Calculated properties

compound	space group	system	functional	remark	result
TiNb<sub>2</sub>HfO<sub>8</sub>	Imm2	-	MACE-MPA-0 (machine-learned potential)	-	frequency of the lowest Γ-point optical mode (negative values denote imaginary frequencies) 68.73 cm-1
LaZrN2	R-3m	neutral C interstitial, 28-atom cell	r2SCAN+SOC	-	average DOS within approximately ±0.4 eV of the Fermi level 0.240 states/eV per atom
NbTaTi<sub>2</sub>C<sub>4</sub>	I4/mmm	-	PBEsol	-	average DOS within approximately ±0.4 eV of the Fermi level 0.297 states/eV per atom
Pd<sub>6</sub>La<sub>2</sub>B	P-3m1	neutral interstitial B (B<sub>i</sub>), 27-atom host supercell, chemical potentials taken from the elemental phases	r2SCAN+SOC	doubtful: it includes the strain energy of another functional's geometry	formation energy E<sub>f</sub> 1.17 eV
AgPd<sub>2</sub>W	P4/mmm	neutral Ag antisite on the Pd site (Ag<sub>Pd</sub>), 32-atom host supercell, chemical potentials taken from the elemental phases	r2SCAN+SOC	doubtful: it includes the strain energy of another functional's geometry	formation energy E<sub>f</sub> 0.94 eV
dizirconium silicide	I4/mcm	Rh-for-Zr substitution (Rh<sub>Zr</sub>), 1/16 substitution	r2SCAN+SOC	-	substitution energy E<sub>sub</sub> 0.88 eV
Ag<sub>2</sub>GeTe<sub>3</sub>(010) surface	Cc	film 20.0 angstroms in thickness	PBEsol	-	electron affinity (EA) 4.65 eV
Sb<sub>4</sub>SeTe<sub>5</sub>	P2/m	-	r2SCAN+D4	-	energy at which optical absorption first reaches 10 per micrometre 0.953 eV; reflectivity at 589 nm 65.36 %; n(589 nm) 5.379; k (589 nm) 4.627; n(193 nm) 1.135; k (193 nm) 1.220